amorphous oxide of In and Ga in the atomic ratio 1:2, O atom (bonded to 3 Ga; 2.78 Å from the defect) at interstitial H (charge -1; as a hydroxyl; nearest metals Ga at 2.3 Å, Ga at 2.6 Å, Ga at 2.7 Å, In at 2.8 Å and Ga at 3.1 Å) by HSE06 on r2SCAN geometries (remark: such values missed their lab check; a learned potential made the glass; metals trap two of the electrons, and in HSE06 such forms are almost never as stable as charge +1; includes a lasting rearrangement of the glass) => quadrupole coupling C_Q of ¹⁷O 5.28 MHz
Cl_i (within the layer) in free-standing single-layer BiOCl by r2SCAN+rVV10 + SOC (remark: the same atoms are lower as another defect; such values missed their lab check) => transition level above valence band (+2/+1) -0.25 eV, transition level below conduction band (+2/+1) 3.09 eV, transition level relative to the vacuum level (+2/+1) -7.98 eV, transition level above valence band (+1/0) 1.86 eV, transition level below conduction band (+1/0) 0.99 eV, transition level relative to the vacuum level (+1/0) -5.88 eV
amorphous InGaZnO4, O atom (bonded to 4 In at 2.10 to 2.39 Å), defect-free, quenched sample 2 by r2SCAN with semicore states (remark: such values missed their lab check; a learned potential made the glass) => quadrupole coupling C_Q of ¹⁷O -2.31 MHz
gas-phase dissociative electron attachment e⁻ + Mo(tBu)F5 → MoF5 + tBu⁻ by ωB97M-V//ωB97X-D3(BJ) (remark: not checked against measurements) => thermochemical threshold energy at 0 K 1.02 eV
HfO2:(Lu,Ta) in the polar Pca2₁ phase, on 12.5% and 12.5% of cation sites respectively, fully relaxed, one Hf24Lu4Ta4O64 special quasirandom structure (SQS), single-domain, x_1 along the long axis and x_3 along P, with P referenced to fluorite by r2SCAN+rVV10 (remark: not checked against measurements) => piezoelectric constant d33 -2.2 pm/V, piezoelectric constant d31 -3.3 pm/V, piezoelectric constant d32 -1.7 pm/V, piezoelectric constant d15 -2.8 pm/V, piezoelectric constant d24 7.2 pm/V, piezoelectric constant d33,f of a clamped film (along c) -3.67 pm/V
dissociation of CBrI into CI and Br in the gas phase by ωB97M-V//ωB97X-D3(BJ) (remark: not checked against measurements) => bond dissociation energy at 0 K 2.68 eV
dimerized Si0.5Ge0.5(100) (2×1) precovered with one H per dimer atom and loaded with an additional 1.6 HCl per nm², recoil ejection of GeH2 from the surface, kick along the outward normal to the group GeH2 as a whole, which has 1 Ge-Ge and 1 Ge-Si bonds to the surface and whose Ge lies 1.82 Å below the highest atom, 1.22 nm² cell at 0 K by r2SCAN molecular dynamics (remark: not checked against measurements) => threshold recoil energy 5.63 eV, ratio of the threshold recoil energy to the frozen-atom removal energy 1.29
gas-phase reaction GeF3(OH) → GeF2(OH) + F by PBE0-D3(BJ) => Ge-F distance to the leaving ligand in the reactant 1.698 Å, total Wiberg-Mayer bond order to the leaving ligand 0.69, relaxed force constant of the bond that breaks 490 N/m, Bader charge on the leaving ligand in the reactant -0.70 e, electronic dissociation energy to unrelaxed fragments 519 kJ/mol
α-Al2O3 (space group R-3c), Ge on Al's site next to Si on Al's site, charge 0, atom: Ge with 6 O at 2.04 to 2.37 Å, part of the defect by HSE06 ΔSCF on r2SCAN geometries (remark: such values missed their lab check) => core-level Ge 2p binding-energy shift (relative to Ge on Al's site at charge +1) -2.41 eV
clean Si(001)-2×1 (4-dimer supercell), reaction PH3(g) → PH2* + H* (dissociative adsorption) at the two atoms of one dimer (bare Si and bare Si), surface cell area 1.18 nm² by transition-state theory on rev-vdW-DF2//r2SCAN+rVV10 (remark: r2SCAN+rVV10 missed its lab check on barriers) => log10 of the rate of crossing the barrier in s⁻¹ (from the gas at 1 Torr, per free site, 600 °C) 4.6, log10 of the rate of crossing the barrier in s⁻¹ (from the gas at 1 Torr, per free site, 800 °C) 4.3, log10 of the rate of crossing the barrier in s⁻¹ (from the gas at 1 Torr, per free site, 1000 °C) 4.1, log10 of the rate constant of crossing the barrier in s⁻¹ (from the adsorbed state, 400 °C) 8.0, log10 of the rate constant of crossing the barrier in s⁻¹ (from the adsorbed state, 600 °C) 9.0, log10 of the rate constant of crossing the barrier in s⁻¹ (from the adsorbed state, 800 °C) 9.7
H at the coincidence interface of Mo(110) with O-terminated α-quartz SiO2(0001), one solute atom per 1.19 nm², matched at 17:6 surface cells, rotated by 4.7°, SiO2 strained by -0.9% and -4.3% by RPBE (remark: the same calculation in r2SCAN missed its lab check; an idealized interface, with no sites tried inside the SiO2; the partner has distorted; the conductor would break within itself first; the fracture surfaces are metastable; the bare oxygen-rich face may have a lower form) => Rice-Wang change in the work of separation per solute atom (negative if embrittling) (solute on the Mo fracture surface) -0.47 eV
quartz (SiO2) (space group P3_221), selenium-on-oxygen substitution (SeO), total magnetization (μB): 1 for q = -1, 0 for q = -2, metastable minimum for q = -2 by r2SCAN (remark: one charge is never the lowest (negative U); it has rearranged away from the named sites; one charge would lose its carrier to a band) => mass-weighted displacement ΔQ between the charge states (-1/-2) 17.10 amu^½ Å, largest displacement of an atom between the charge states (-1/-2) 1.52 Å
gas-phase dissociation TiCpH3 → TiCpH2 + H by r2SCAN-D4//ωB97X-D3(BJ) (remark: not checked against measurements) => bond dissociation energy at 0 K 2.48 eV
gaseous BMe2(NMe3), name: dimethyl(trimethylamine)boron by ωB97M-V//ωB97X-D3(BJ) => B 2p share of the orbital emptied by vertical ionization 64 %, H 1s share of the orbital emptied by vertical ionization 15 %, B 2s share of the orbital emptied by vertical ionization 8 %, share of the orbital emptied by vertical ionization that lies outside the free atoms' occupied shells 8 %, root-mean-square radius of the orbital emptied by vertical ionization 1.8 Å
surface dissociation step SiH2I* + * → SiHI* + H* on Co/Si-terminated CoSi(100) by harmonic transition-state theory on optB88-vdW//rev-vdW-DF2 (remark: the same calculation in rev-vdW-DF2 missed its lab check on barriers) => log10 of the forward rate constant in s⁻¹ (200 °C) 11.0, log10 of the forward rate constant in s⁻¹ (300 °C) 11.4, log10 of the forward rate constant in s⁻¹ (400 °C) 11.7
In2O3 in the amorphous phase, In atom (bonded to 6 O; 3.67 Å from the defect) at interstitial H (charge -1; as H on metal; nearest metals In at 1.9 Å, In at 2.0 Å, In at 2.8 Å, In at 2.8 Å and In at 3.3 Å) by HSE06 on r2SCAN geometries (remark: such values missed their lab check, which had only other elements; a learned potential made the glass; usually not the lowest form at this charge) => quadrupole coupling C_Q of ¹¹⁵In -106 MHz
RuO3 adsorbed on Al-terminated RuAl(100) precovered with 16.7 O per nm², 1.07 nm² cell by rev-vdW-DF2 (remark: the surface itself rearranges; the layer rearranges into a lower form than its reference; an adsorbed state may be short-lived; the layer has a lower arrangement that the search missed) => shortest bond from adsorbate Ru to surface Al 2.50 Å, shortest bond from adsorbate O to surface Al 1.78 Å, longest Ru-O bond length within the adsorbate 2.00 Å
monoclinic ZrO2 (space group P21/c), Ru on Zr's site, net spin 2 μB at charge 0 and 1 μB at charge -1 by HISS (remark: the host also self-traps holes; such values missed their lab check) => emission width at 0 K (hole capture at charge -1) 0.55 eV
F-43m InP with [Sn_In] = 1.2×10²¹ cm⁻³ (6.25% of In sites), ordered neutral dopants, r2SCAN+rVV10 lattice parameters of the pristine host, spin-orbit coupling neglected by r2SCAN (remark: the same calculation in HSE06 missed its lab check; the sampled k-points may miss some valleys) => rise of the absorption edge (undoped host with as many electrons in jellium) 1.107 eV, optical effective mass (undoped host with as many electrons in jellium) 0.300 m_e, unscreened plasma energy (undoped host with as many electrons in jellium) 2.37 eV
Zn2SiO4 glass, reaction Si-O + H2O → Si-OH + H-O of one molecule with one Si-O bond, minimum from a search over such bonds by r2SCAN+rVV10 (remark: this method missed its lab check on reaction energies; a learned potential made the glass; the search is unsure in glasses with a metal) => reaction energy (from the free gas and the empty glass, negative if favourable) -2.10 eV
β-Si3N4 (space group P6_3/m), iridium-on-silicon substitution (IrSi), total spin moment of 1 μB in the -4 charge state and 0 μB in the -5 charge state by DD-r2SCAN (remark: an unsure charge correction; such values missed their lab check) => relaxation energy (charge -4, from the geometry of charge -5) 0.80 eV, Huang Rhys factor (charge -4, from the geometry of charge -5) 18, effective phonon energy (charge -4, along the -4/-5 configuration coordinate) 35 meV, relaxation energy (charge -5, from the geometry of charge -4) 0.84 eV, Huang Rhys factor (charge -5, from the geometry of charge -4) 19, effective phonon energy (charge -5, along the -4/-5 configuration coordinate) 37 meV
Ti(NH2)(HF)F* → Ti(NH2)F* + HF* on N/Ti-terminated TiN(100) by optB88-vdW//rev-vdW-DF2 (remark: the same calculation in rev-vdW-DF2 missed its lab check; freeing the products takes more than this barrier; a reactant or product has no intact minimum) => activation barrier from the adsorbed reactant 0.18 eV
perovskite SrTiO3 with 1 Nb for Ti and 1 N for O in 8 formula units, lowest arrangement found, stress-free, space group P1, pseudocubic axes a ≤ b ≤ c, single domain at 0 K and fixed strain by LDA (remark: the same calculation in r2SCAN+rVV10 missed its lab check; a very soft mode makes the permittivity uncertain along one axis; the cell is polar, so this may be a frozen ferroelectric's response; omits the quantum motion that keeps real SrTiO3 non-polar) => lowest principal static permittivity 115, middle principal static permittivity 242, highest principal static permittivity 404
the reaction Al(N(CH3)2)(CH3)* → Al(N(CH3)2)* + CH3* on Al-terminated γ-TiAl(110) by harmonic transition-state theory on r2SCAN+rVV10//rev-vdW-DF2 (remark: the same calculation in rev-vdW-DF2 missed its lab check on barriers; only an estimate, as no saddle converged; the slab's lower magnetic state isn't used) => log10 of the forward rate constant in s⁻¹ (200 °C) 1.5, log10 of the forward rate constant in s⁻¹ (300 °C) 3.4, log10 of the forward rate constant in s⁻¹ (400 °C) 4.8, log10 of the backward rate constant in s⁻¹ (300 °C, per site at unit coverages) 11.5
cubic Y2O3, boron-on-oxygen substitution (BO) by HSE06 => zero phonon line (hole capture at charge +3) 2.94 eV, relaxation energy (hole capture at charge +3) 2.83 eV
AlAs (space group F-43m), in tension along [100], other stresses relaxed by HSE06 on r2SCAN geometries (remark: the same calculation in r2SCAN missed its lab check) => ideal tensile strength (estimated at r2SCAN's peak strain) 26.3 GPa
MoSi2 thermal ALD with alternating MoI4 and SiH4 pulses, MoI4 first, on Si-terminated tetragonal MoSi2(112), doses: 10 Pa for 2 s then 100 Pa for 10 s, with 5 s purges by a mean-field microkinetic model on rev-vdW-DF2 (worse than guessing on published processes) (remark: this model missed its lab check; growth from the precursor alone may be false; saturation is unsure, as dense layers rebuild the surface; self-limited growth, off the film's composition) => net Mo growth per cycle (200 °C) 0.32 atoms/nm², net Si growth per cycle (200 °C) 0.12 atoms/nm²
ZB GaAs, ruthenium-on-gallium substitution (RuGa), total spin moment of 1 μB in the 0 charge state and 2 μB in the -1 charge state by HSE06 (remark: the spin is unsure; such values missed their lab check) => relaxation energy (charge 0, from the geometry of charge -1) 0.17 eV, Huang Rhys factor (charge 0, from the geometry of charge -1) 12, effective phonon energy (charge 0, along the 0/-1 configuration coordinate) 13 meV, relaxation energy (charge -1, from the geometry of charge 0) 0.16 eV, Huang Rhys factor (charge -1, from the geometry of charge 0) 12, effective phonon energy (charge -1, along the 0/-1 configuration coordinate) 13 meV
diamond (C), substitutional arsenic (AsC), net charge +1 per defect, number density 1 x 10^20/cm^3, scattering by free charge carriers excluded by r2SCAN + T-matrix and Boltzmann transport (remark: this method missed its lab check on dopants that give free carriers) => mean phonon-defect scattering rate from the force-constant change alone (4 THz) 0.047 ns⁻¹, mean phonon-defect scattering rate from the force-constant change alone (6 THz) 0.25 ns⁻¹, mean phonon-defect scattering rate from the force-constant change alone (8 THz) 0.89 ns⁻¹, mean phonon-defect scattering rate from the force-constant change alone (12 THz) 6.1 ns⁻¹, mean phonon-defect scattering rate from the force-constant change alone (16 THz) 43 ns⁻¹, mean phonon-defect scattering rate from the force-constant change alone (24 THz) 60 ns⁻¹
Nb_6/ML-WSe2 (ML = monolayer), best structure from the search, no reaction with the substrate by PBEsol (remark: the same calculation in r2SCAN+rVV10 missed its lab check; the program warned about an electronic state) => energy to detach one atom as an isolated adatom 3.87 eV, binding energy per atom against free atoms (positive if bound) 5.24 eV
tausonite (TiSrO3), arsenic-on-titanium substitution (AsTi) by r2SCAN => distance from the As atom to its nearest neighbour, O (charge +1) 1.85 Å, displacement of the As atom from the lattice site (charge +1) 0.00 Å
orthorhombic nickel silicide NiSi (space group Pnma), off-center O_Ni by r2SCAN (remark: not checked against measurements) => formation energy relative to that of O's most stable site (extreme Ni-rich limit, where a native defect costs no energy) 0.35 eV, formation energy relative to that of O's most stable site (extreme Si-rich limit, where a native defect costs no energy) 0.00 eV, formation energy relative to that of O's most stable site (chemical potentials midway between their two extremes) 0.00 eV